## zinc-blende aluminum arsenide (F-43m, no. 216), vacant Al site adjacent to H at an interstitial site, energetically preferred configuration in each charge state
HSE06 results
remark: not checked against measurements
trace of the relaxation volume tensor for q = -1, E_F at the VBM: -3.0 Å3
relaxation volume of the defect with charge -1, electron chemical potential at the CBM: 0.3 Å3
(dE_f/dε_∥)_min over orientations, (001) biaxial strain, tension positive, q = -1, E_F = E_VBM: -7 meV/%
largest (most positive) strain derivative of the formation energy among defect orientations, (001) biaxial tension, charge state -1, Fermi level at the valence band maximum: 26 meV/%
minimum ∂E_form/∂ε over orientations, uniaxial tension along [110] with lateral relaxation, charge state -1, Fermi level at E_v: -19 meV/%
upper limit over orientations of the formation energy vs. tensile strain slope, uniaxial stress along [110], charge -1, Fermi energy at the valence band edge: 25 meV/%

## orthorhombic titanium disilicide (Cmcm, no. 63), Ca dopant on a Si site, most favorable crystallographically distinct site
r2SCAN results
remark: not checked against measurements
defect formation energy of dissolved Ca, chemical potentials fixed by bulk Ca and bulk Si: 2.68 eV

## Au (Fm-3m), Pt on Au's site at the coherent twin boundary on (111)
r2SCAN (VASP) results
V_rel (far from the fault): -2.9 Å3

## amorphous In2O3, In atom (bonded to 6 O at 2.12 to 2.53 Å), defect-free, quenched sample 5
LAK on r2SCAN geometries results
remark: such values missed their lab check, which had only other elements; a learned potential made the glass
C_Q(¹¹⁵In): -153 MHz

## 4H-silicon carbide, Mg dopant on a Si site adjacent to a Si-on-C antisite defect, on the quasi-cubic site of C and the quasi-cubic site of Si, net spin 0 μB at charge 0 and 1 μB at charge -1
r2SCAN results
remark: such values missed their lab check
FWHM at 0 K of the luminescence from electron capture by a centre of charge 0: 0.34 eV
FWHM at 0 K of the luminescence from hole capture by a centre of charge -1: 0.32 eV

## O_i near the a-Al2O3/a-InGa3Zn2O8 interface, on the a-InGa3Zn2O8 side, 0.2 Å from interface 1, bonds: 1 O at charge +2, 2 Ga and 2 Zn at charge -2
HSE06 results
remark: one site in one model; includes a wider rearrangement of the stack; the defect moves or rebonds away from this site; this method missed its lab check; includes rebonding
ΔQ (+1/0): 21.4 amu^½ Å

## N(CH3)2-precovered Mo(321) (3.6 N(CH3)2 per nm²) with adsorbed NH3, cell cross-section 1.11 nm^2
r2SCAN+rVV10//rev-vdW-DF2 results
remark: the same calculation in rev-vdW-DF2 missed its lab check on clean surfaces
energy of adsorption (negative = exothermic): -0.80 eV
weakening of adsorption relative to the clean surface (positive if weaker): 0.50 eV

## amorphous indium-gallium oxide (1:5 In:Ga), Ga atom (neighbours O at 1.82, 1.82, 1.87 and 1.87 Å; nearest metal Ga at 2.88 Å; 3.35 Å from the defect) at interstitial H (charge +1; as a hydroxyl; nearest metals Ga at 2.5 Å, Ga at 2.6 Å, In at 2.7 Å, Ga at 3.2 Å and Ga at 3.4 Å)
LAK on r2SCAN geometries results
remark: such values missed their lab check; a learned potential made the glass; includes a lasting rearrangement of the glass
nuclear quadrupole coupling constant C_Q of ⁷¹Ga: -20.4 MHz
quadrupole asymmetry parameter η: 0.72

## HfO2 (polar orthorhombic Pca2₁) doped with Mg on 6.25% of the cation sublattice and charge-balanced by vacancies on 3.12% of O sites, Hf30Mg2O62 SQS (one configuration), (111) film strained biaxially by +2%, collective polarization reversal, anions crossing the cation planes, Pbcm-mediated
r2SCAN+rVV10 results
average anion displacement relative to the cations: 0.780 Å
effective charge per anion over the polarization reversal path: -2.01 e

## amorphous gallium-zinc oxide (5:1 Ga:Zn), Ga atom (bonded to 4 O; 3.88 Å from the defect) at an O vacancy (charge +2; the missing O was bonded to 3 Ga; nearest metals Ga at 2.0 Å, Ga at 2.1 Å, Ga at 2.7 Å, Ga at 2.7 Å and Zn at 3.2 Å)
r2SCAN results
remark: not checked against measurements; a learned potential made the glass; without the cell's charged background, about 0.2 eV higher per unit of positive charge; with the core hole its sign may differ
initial-state Ga 1s binding energy relative to the average for gallium in the defect-free film: 0.32 eV
initial-state ΔBE(Ga 1s) vs. the same atom without the defect: 0.10 eV

## amorphous mixed oxide of indium, gallium and zinc in the atomic proportions 2:3:1, O atom (bonded to 1 In and 2 Ga; 2.37 Å from the defect) at interstitial H (charge -1; as H on metal; nearest metals Ga at 1.5 Å, Ga at 2.5 Å, Ga at 2.7 Å, In at 2.9 Å and In at 3.2 Å)
HSE06 on r2SCAN geometries results
remark: such values missed their lab check; a learned potential made the glass; usually not the lowest form at this charge
C_Q(¹⁷O): 4.73 MHz

## tetragonal niobium trialuminide (I4/mmm, no. 139), Y dopant on a Nb site, Δμ_i ≤ 0 and vacancy E_f ≥ 0 as the only bounds on the rich limits, no limits from other compounds
optB86b-vdW on r2SCAN geometries results
remark: not checked against measurements
defect formation energy of dissolved Y, Nb-rich chemical potentials, bulk Y reference: 1.08 eV
defect formation energy of dissolved Y, Al-rich chemical potentials, bulk Y reference: -0.60 eV

## polar orthorhombic (Pca21) ZrO2 with N on 1.56% of the anion sites and Cl on 1.56% of the anion sites, stress-free, Zr32O62NCl cell
HSE06 results
remark: not checked against measurements
isotropic aggregate bulk modulus, (K_V + K_R)/2: 199 GPa
G_VRH: 105 GPa

## single adatom of Al at a step of type A (square microfacet) on Hf(0001)
transition-state theory on r2SCAN+rVV10 with PBEsol's prefactor results
remark: this method missed its lab check on barriers; the slab's magnetism may be an artefact; the prefactor is assumed, and may be tenfold off
per-path rate constant for interlayer exchange down the step at 25 °C: 18000 s⁻¹
per-path rate constant for interlayer exchange down the step at 100 °C: 920000 s⁻¹
per-path rate constant for interlayer exchange down the step at 250 °C: 8.2e+07 s⁻¹
per-path rate constant for interlayer exchange down the step at 400 °C: 1e+09 s⁻¹

## transition state of the gas-phase ligand exchange Mo(CH2CHCH2)Cp(CO)2 + SiH3N(CH3)2 → Mo(N(CH3)2)Cp(CO)2 + SiH3CH2CHCH2, on the singlet potential energy surface
ωB97X-D3(BJ) results
forming Si–C bond length: 2.01 Å
Mayer bond order of the developing silicon–carbon bond: 0.85

## WCl adsorbed on the silicon-terminated (112) face of tetragonal WSi2 already covered with 14.5 oxygen atoms per square nanometer, cell cross-section 1.24 nm^2
rev-vdW-DF2 results
remark: the surface itself rearranges; the layer rearranges into a higher form than its reference, and a lower one may exist; the layer has a lower arrangement that the search missed; may include a further rebuilding of the surface
q_Bader(ads): 0.95 e
work-function difference between the surface with and without the adsorbate: 0.16 eV
highest adsorbate normal-mode frequency (harmonic approximation): 356 cm-1